{"compound": "Ta6NbWC4N4", "space_group": "Fmm2", "system": "+2% uniaxial strain along [010]", "method": "HSE12", "calculated E_gap [eV]": 0.00}